[r²SCAN] NbC [Fm-3m], added Pt atom, having taken the site of one C, which it pushed off: Pt Bader charge = -1.10 e, Pt site moment, m(Pt) = 0 Bohr magnetons, V_rel = 21.9 Å^3, minimum Pt-C distance = 2.12 angstrom, minimum Pt-Nb distance = 2.48 angstrom
[r²SCAN] titanium carbosilicide (Ti₃SiC₂) [P6₃/mmc, hexagonal], Pt diffusion via vacancies, on Si's site, paired with a vacancy of Si: net atomic charge of Pt from Bader analysis, lowest-energy state = -1.81 e, magnetic moment of Pt in the lowest-energy state = 0 Bohr magnetons, relaxation volume Ω_rel of the lowest-energy state = 6.9 Å^3, shortest Pt-Si distance in the lowest-energy state = 2.58 angstrom, shortest Pt-Ti distance in the lowest-energy state = 2.69 angstrom